DFT results

1. orthorhombic AgAu₃Cs₄ in Pmm2, #25, Cu-on-Ag substitution (CuAg), substituted fraction x = 1/4: PET-OMAD-S+D3(BJ) (machine-learned potential) substitution energy 0.52 eV
2. trigonal GeTe (germanium telluride) in P3m1, #156, ultrathin sheet, 3-layer-thick film: DFT (LDA) calculated band gap 0.22 eV [observed: bulk GeTe (amorphous): optical gap 0.7 eV (amorphous)]